DFT results

At the rev-vdW-DF2 level, the band of the symmetric C-H stretch of CH3 bonded to C (mixed with the antisymmetric C-H stretch of CH3 bonded to N; one mode per cell) at the reacting site after the step O-H* + O-Hf(NEtMe)3* → (O)2Hf(NEtMe)2* + HNEtMe (earlier: Hf(NEtMe)4 binds at O-H and loses NEtMe as HNEtMe) on a-SiO2 with 4.1 surface OH sites per nm² (1.5 nm² cell) (remark: one small patch, and a learned potential made the glass; the product may have lower forms) shows an average bond length for the stretching mode of 1.102 angstrom.
According to GGA-PBEsol, the band of the antisymmetric C-H stretch of CH3 bonded to O (the higher in wavenumber of 2 such; 2 modes per cell) at the reacting site after the step Si-H* + Si(nPr)(OMe)3 → Si-Si(nPr)(OMe)2* + MeOH on H-saturated Si(100)-2×1 (two H per dimer, one on each Si) (1.2 nm² cell) (remark: the product may have lower forms) has an average bond length for the stretching mode of 1.104 angstrom.